* K6MnSe4 (No. 186), neutral V(Se) (7-fold site), 44-atom cell, from the pure elements: PBE (remark: doubtful: it includes the strain energy of another functional's geometry) energy of formation 4.06 eV
* C15 ZrV2, neutral Zr(V), 24-atom cell, V-rich: AM05 (remark: doubtful: it includes the strain energy of another functional's geometry) energy of formation 0.15 eV
* Sc3AlN4 (I4/mmm), neutral N vacancy (next to 1 Al and 5 Sc), 32-atom cell, from the pure elements: PBE energy of formation 3.44 eV
* NaCuSe (No. 129), neutral Xe(i), 24-atom cell, from the pure elements: PBEsol energy of formation 4.96 eV
* Ge5Si3 (No. 25), neutral Si(i), 32-atom cell, Si-rich: MS2 (remark: doubtful: it includes the strain energy of another functional's geometry) energy of formation 4.69 eV
* Ba3Au2 (No. 148), neutral V(Ba) (4-fold site), 30-atom cell, Ba-rich: PBE (remark: doubtful: it includes the strain energy of another functional's geometry) energy of formation 1.94 eV
* WMoN2 (No. 64), neutral V(Mo), 32-atom cell, from the pure elements: PET-MAD-S 1.6 (machine-learned potential) energy of formation 0.32 eV
* BPS4 (No. 23), neutral V(P), under +2.4% of biaxial strain in the (001) plane, 36-atom cell, from the pure elements: MACE-MPA-0+D3(BJ) (machine-learned potential) energy of formation 2.23 eV
* trigonal Se (No. 154), neutral Cu(i), 27-atom cell, from the pure elements: PBE+D3(BJ) (remark: doubtful) energy of formation 1.20 eV
* Sc2InAlN4 (No. 8), neutral V(Sc) (site 2 of 2), 32-atom cell, from the pure elements: PBE energy of formation 8.78 eV
* rock-salt TiN (Fm-3m), neutral Ti vacancy, 32-atom cell, Ti-rich: PBEsol energy of formation 3.92 eV
* InGa2PSb2 (No. 44), neutral Sb(Ga) (next to 2 P and 2 Sb), 30-atom cell, from the pure elements: PBE+D3(BJ) (remark: doubtful: it includes the strain energy of another functional's geometry) energy of formation 1.23 eV
* Ba3HfTi2O9 (No. 35), neutral Cu(i), 30-atom cell, from the pure elements: PBE (remark: doubtful: it includes the strain energy of another functional's geometry) energy of formation 5.23 eV
* SnSi3 (No. 146), neutral Si(Sn) (site 3 of 3), 24-atom cell, Si-rich: LAK (remark: doubtful: it includes the strain energy of another functional's geometry) energy of formation 0.51 eV
* SiGe5N8 (No. 166), neutral V(N) (next to 3 Ge and 1 Si), 28-atom cell, from the pure elements: PBEsol energy of formation 2.57 eV
* GeSiO4 (P21), neutral F interstitial, 24-atom cell, from the pure elements: PBEsol+D3(BJ) (remark: doubtful: it includes the strain energy of another functional's geometry) energy of formation -0.05 eV
* stannite Cu2HgSnS4, neutral V(Sn), 32-atom cell, from the pure elements: PBEsol (remark: doubtful: it includes the strain energy of another functional's geometry) energy of formation 3.78 eV
* Au2ZnSiO4 (P-3m1), neutral Zn vacancy, 32-atom cell, from the pure elements: PBE+D3 (remark: doubtful: it includes the strain energy of another functional's geometry) energy of formation 5.11 eV
* SnSi7 (Cmm2), neutral Cu interstitial, 24-atom cell, Sn-rich: revPBE (remark: doubtful: it includes the strain energy of another functional's geometry) energy of formation 1.30 eV
* Ti2SeS (No. 44), neutral H(i), 32-atom cell, from the pure elements: PBE energy of formation -0.10 eV
* Ge3SiO8 (No. 10), neutral Si(Ge) (site 2 of 2), 48-atom cell, from the pure elements: PBE energy of formation -2.88 eV
* Mo2S3Se (No. 164), neutral V(Se), 36-atom cell, from the pure elements: PET-OMat-S (machine-learned potential) (remark: doubtful: it includes the strain energy of another functional's geometry) energy of formation 2.30 eV
* Ga5AlSb6 (No. 3), neutral Al(Sb) (next to 1 Al and 3 Ga), 24-atom cell, from the pure elements: PBEsol energy of formation 1.59 eV
* Si2CGe (R3m), neutral Ge interstitial, 28-atom cell, from the pure elements: PET-OMAD-S (machine-learned potential) energy of formation 2.09 eV